1. ordered La3MnIn0.5Ga0.5S7 in P3: DFT (r2SCAN) (remark: not the ground state) aggregate compressional wave velocity VP 4.489 km/s, isotropic aggregate VS 2.480 km/s, θD from elastic constants 286.8 K
2. Sc3HfZr2Ir6 in Cmmm: DFT (PBEsol) aggregate compressional wave velocity VP 4.619 km/s, isotropic aggregate VS 2.361 km/s, θD from elastic constants 307.7 K
3. AgGa2AsSeS in C2221: DFT (r2SCAN) aggregate compressional wave velocity VP 4.399 km/s, isotropic aggregate VS 2.249 km/s, θD from elastic constants 263.1 K
4. ordered In1.5Ga0.5Al2N3P in Cm: PET-OMAD-S (machine-learned potential) aggregate compressional wave velocity VP 6.763 km/s, isotropic aggregate VS 3.666 km/s, θD from elastic constants 500.0 K
5. ordered Cs0.5Rb0.5VN2 in F-43m: PET-OMAD-S (machine-learned potential) aggregate compressional wave velocity VP 6.033 km/s, isotropic aggregate VS 2.932 km/s, θD from elastic constants 377.4 K
6. HfSc5Ru4Ni2 in I4/mmm: DFT (PBEsol) aggregate compressional wave velocity VP 5.508 km/s, isotropic aggregate VS 2.952 km/s, θD from elastic constants 391.5 K
7. Rb2NaYCl6 in Fm-3m: SevenNet-0 (machine-learned potential) aggregate compressional wave velocity VP 3.390 km/s, isotropic aggregate VS 1.816 km/s, θD from elastic constants 191.2 K
8. ordered SrZnIn1.5Ga1.5 in C2: DFT (PBEsol) aggregate compressional wave velocity VP 3.652 km/s, isotropic aggregate VS 1.989 km/s, θD from elastic constants 232.9 K
9. La4CoBiSb in Amm2: DFT (PBEsol) aggregate compressional wave velocity VP 3.277 km/s, isotropic aggregate VS 1.739 km/s, θD from elastic constants 188.7 K
10. MoWCo4Ni2 in Cmmm: hybrid DFT (HSE06) aggregate compressional wave velocity VP 6.394 km/s, isotropic aggregate VS 3.442 km/s, θD from elastic constants 511.0 K
11. ordered BaMg0.75Cd0.25 in Im-3m: DFT (r2SCAN) aggregate compressional wave velocity VP 2.955 km/s, isotropic aggregate VS 1.737 km/s, θD from elastic constants 166.3 K
12. CoPt3 in I4/mmm: DFT (PBEsol) aggregate compressional wave velocity VP 4.607 km/s, isotropic aggregate VS 2.331 km/s, θD from elastic constants 322.2 K
13. ordered SnNi2Se0.5S2.5 in Cm: DFT (PBEsol) aggregate compressional wave velocity VP 4.343 km/s, isotropic aggregate VS 2.283 km/s, θD from elastic constants 297.5 K
14. ordered Ti2PdSi1.5Ge0.5 in Amm2: DFT (PBEsol) aggregate compressional wave velocity VP 6.837 km/s, isotropic aggregate VS 3.937 km/s, θD from elastic constants 531.3 K
15. Pd2PtB2 in C2: DFT (PBEsol) aggregate compressional wave velocity VP 5.091 km/s, isotropic aggregate VS 2.395 km/s, θD from elastic constants 351.4 K
16. Ta8PdPt in P-1: DFT (PBEsol) aggregate compressional wave velocity VP 4.346 km/s, isotropic aggregate VS 2.099 km/s, θD from elastic constants 272.8 K
17. Mg6GeO8 in Fm-3m: DFT (PBEsol) aggregate compressional wave velocity VP 8.597 km/s, isotropic aggregate VS 5.234 km/s, θD from elastic constants 802.2 K
18. ordered Al0.75Ga0.25P0.5Sb0.5 in Pm: DFT (r2SCAN) aggregate compressional wave velocity VP 5.597 km/s, isotropic aggregate VS 3.205 km/s, θD from elastic constants 364.7 K
19. FeCo6Ni5 in Immm: DFT (PBEsol) aggregate compressional wave velocity VP 6.426 km/s, isotropic aggregate VS 3.498 km/s, θD from elastic constants 531.0 K
20. tetragonal BTO: rigid-ion Morse (force field) (remark: doubtful) aggregate compressional wave velocity VP 6.807 km/s, isotropic aggregate VS 3.812 km/s, θD from elastic constants 539.7 K; vs observed: longitudinal speed of sound 5.3 km/s (piezoelectric transducer material), transverse speed of sound 3.03 km/s (density 5.5 g/cm3)
21. CrIr5 in Cmmm: DFT (PBEsol) aggregate compressional wave velocity VP 5.746 km/s, isotropic aggregate VS 3.398 km/s, θD from elastic constants 469.2 K
22. MgCo2As2 in Fmmm: DFT (PBEsol) aggregate compressional wave velocity VP 5.003 km/s, isotropic aggregate VS 2.217 km/s, θD from elastic constants 303.6 K
23. HfZr3O in Pm-3m: MACE-MPA-0 (machine-learned potential) aggregate compressional wave velocity VP 4.851 km/s, isotropic aggregate VS 2.521 km/s, θD from elastic constants 316.0 K
24. CaCu3SiGe3O12 in R-3: DFT (PBEsol) aggregate compressional wave velocity VP 8.218 km/s, isotropic aggregate VS 4.736 km/s, θD from elastic constants 747.8 K